Simulation summary

BSE on r2SCAN gives LaZnPO (space group No. 129) a P K-edge XLD of 0.12 Mb and an E_CBM − E_peak for the first P K-edge XANES peak (BSE) of -1.2 eV.